near-interface Ge dangling bond (back bonds: 2 Ge, 1 O) in HfO$_{2}$ on Ge(001), 0.4 Å into the Ge from interface 2, the lower (001) face of Ge against HfO2, total charge 0, reaction: among the atoms of Ge-H + HF, a step that breaks Ge-H, O-Hf, Hf-O, O-H and Hf-F and forms Ge-F, Hf-O and H-H by HISS (remark: one path at one site in one model; an end point may not be fully relaxed; may include a change elsewhere in the stack; the path dips below its start; not checked against measurements) → relative energy of the initial configuration (zero: neutral passivated defect alone + gaseous HF) -1.06 eV
a Ga dangling bond (backed by three N) near the interface of SiO2 on the polar faces of Al0.25Ga0.75N, 0.6 Å into the Al0.25Ga0.75N from interface 1, the metal face, (0001), of Al0.25Ga0.75N against SiO2, total charge 0, reaction: among the atoms of Ga-H + HF, a step that breaks Ga-H and O-H and forms Al-F, Ga-O, Ga-O and H-H by r2SCAN+rVV10 (remark: one path at one site in one model; may include a change elsewhere in the stack; not checked against measurements) → relative energy of the initial configuration (zero: neutral passivated defect alone + gaseous HF) -1.41 eV, energy of the reaction end point, taking the isolated charge-neutral passivated site plus HF(g) as zero -0.93 eV